Calculations on Li₅SnP₃ (#15) with r²SCAN yield a magnetization M of 0.00 Bohr magnetons per atom.